formula & symmetry & theory & result \\
\hline
Cr12GaSn2 & I4/m & OFR2 & mean density of states in a window of roughly ±0.4 eV centred on E$_{F}$ 0.680 states/eV per atom \\
hexagonal GaFe$_{6}$Mn & #187 & r2SCAN & mean density of states in a window of roughly ±0.4 eV centred on E$_{F}$ 0.749 states/eV per atom; spin polarisation in the vicinity of the Fermi level -52.33 %; max. atomic spin moment m$_{s}$ 3.425 μB \\